Simulation summary

r2SCAN+U gives Mn3WO6 [R-3] (remark: without scattering by spins) a lattice thermal conductivity along the a axis at room temperature from the Boltzmann transport equation with r2SCAN+U of 2.14 W/m-K, a b-axis lattice thermal conductivity κ$_l$ at room temperature from Boltzmann transport theory at the r²SCAN+U level of 2.14 W/m-K, a κ$_L$ along c at room temperature (r2SCAN+U, phonon BTE) of 1.85 W/m-K, a lattice thermal conductivity along the most conductive direction at room temperature (BTE, r2SCAN+U) of 2.14 W/m-K and a κ$_l$,avg (300 K, isotopically pure, BTE, r²SCAN+U) of 2.04 W/m-K.

r2SCAN+U gives popovite (Cu$_5$O$_2$(AsO$_4$)$_2$) (remark: without scattering by spins) a lattice thermal conductivity along the a axis at room temperature from the Boltzmann transport equation with r2SCAN+U of 1.98 W/m-K, a b-axis lattice thermal conductivity κ$_l$ at room temperature from Boltzmann transport theory at the r²SCAN+U level of 1.43 W/m-K, a κ$_L$ along c at room temperature (r2SCAN+U, phonon BTE) of 1.85 W/m-K, a lattice thermal conductivity along the most conductive direction at room temperature (BTE, r2SCAN+U) of 2.62 W/m-K and a κ$_l$,avg (300 K, isotopically pure, BTE, r²SCAN+U) of 1.89 W/m-K.

r2SCAN+U predicts that SrV2(AsO4)2F2 [P1] (remark: without scattering by spins) has a lattice thermal conductivity along the a axis at room temperature from the Boltzmann transport equation with r2SCAN+U of 3.78 W/m-K, a b-axis lattice thermal conductivity κ$_l$ at room temperature from Boltzmann transport theory at the r²SCAN+U level of 3.12 W/m-K, a κ$_L$ along c at room temperature (r2SCAN+U, phonon BTE) of 3.29 W/m-K, a lattice thermal conductivity along the most conductive direction at room temperature (BTE, r2SCAN+U) of 3.89 W/m-K and a κ$_l$,avg (300 K, isotopically pure, BTE, r²SCAN+U) of 3.26 W/m-K.